Computed values

Y4Se3S in Pm-3m, Bi substituting for Y (next to 6 Se), 1 in 16 by r2SCAN (remark: doubtful: the average over energy may be far from the value at the Fermi level itself, and can even change the other way) -> density of states within about 0.4 eV of the Fermi level 0.462 states/eV per atom
orthorhombic CdNiF4 in Cmmm, (1 0 0)-oriented surface, 10.4 Å thick film by PBEsol+U -> largest spin moment on one atom 1.864 μB
Fe2Pt3Al in Cmmm by r2SCAN -> magnetic moment 1.15 μB per atom
orthorhombic LaSeCl in Pnma, neutral lanthanum vacancy defect, supercell size: 24 atoms, reference: pure elements by PBEsol -> formation energy 8.18 eV
hexagonal TaPd3 in P6_3/mmc, (10-10)-oriented surface, 14.2 Å thick film by HSE03 -> density of states within about 0.2 eV of the Fermi level 0.465 states/eV per atom
Pd8Zn3P2 in Cmmm, (110) surface, 13.0 Å film by r2SCAN -> mean distance to the nearest neighbour 2.439 Å, distance between the film's outermost nuclei 11.29 Å, shortest distance between two atoms 2.328 Å
monoclinic Ba2Ga2SnGeSb6 in Pm by MS2 -> computed band gap 0.00 eV
HfAuCuIn in F-43m by r2SCAN -> volume 17.7 Å³ per atom
InGa6As7 in Imm2, Sb substituting for As (site 4 of 4), 1 in 14 by HSE06 -> computed widest gap near the Fermi level 1.035 eV, computed gap between filled and empty levels 1.035 eV
orthorhombic HfCoAl2 in Cmcm, (0 0 1)-oriented surface, 13.2 Å thick film by HSE06 -> computed band gap 0.00 eV
trigonal SrGa2Si2 in P-3m1 by PET-OMat-S (machine-learned potential) -> volume 23.1 Å³ per atom
monoclinic indium niobate in C2/m, lutetium atom occupying an indium lattice site, 1 out of 6 by r2SCAN -> substitution energy -5.18 eV